DFT results

Calculations on AuGeP in C2 with r2SCAN yield a formation energy per atom of -0.1 eV atom⁻¹.

With r2SCAN + spin-orbit coupling, we obtain for RbAg₂PS₄ in I4̄2m, no. 121 a valence-band spin-splitting energy of 0.00 meV and a conduction-band spin splitting Δ_c of 0.00 meV.

Calculations on zinc succinate in C2, no. 5 with r2SCAN shifted to the HSE06 gap yield a direct absorption onset at α = 1 μm⁻¹ of 7.09 eV, a theoretical E_onset − E_g of 0.20 eV, a direct absorption onset at α = 10 μm⁻¹ of 7.17 eV, an α_direct at λ = 589 nm of 0.00 per μm and a theoretical maximum power conversion efficiency of a 0.5 μm thick solar cell from direct absorption of 0.0 %.

With r2SCAN+U+rVV10, we obtain for Rb₂Mn₃Br₈ in R3̄m, no. 166 a Curie-Weiss temperature θ_CW of 3.8 K.

With r2SCAN, we obtain for Sc4In3 in R-3 an elastic modulus c11 of 134 GPa, an elastic modulus c12 of 48.4 GPa, an elastic modulus c13 of 34.5 GPa, an elastic modulus c33 of 135 GPa, an elastic modulus c44 of 27.3 GPa and an elastic modulus c14 of -10.6 GPa.

With r2SCAN+rVV10, we obtain for CsScS₂ in R3̄m, no. 166 a formation energy per atom of -2.0 eV atom⁻¹.

Calculations on PtCuAu in I4mm, no. 107 with r2SCAN yield an electronic density of states at the Fermi level N(E_F) of 0.38 per eV per atom.

With r2SCAN, we obtain for ordered Mg₀.₂Zn₀.₈Ga in C2/m, no. 12 (remark: elastically unstable) an elastic modulus c44 of 13.0 GPa, an elastic modulus c55 of 31.6 GPa, an elastic modulus c66 of 0.7 GPa, an elastic modulus c15 of -2.9 GPa, an elastic modulus c25 of -12.8 GPa and an elastic modulus c35 of 12.7 GPa.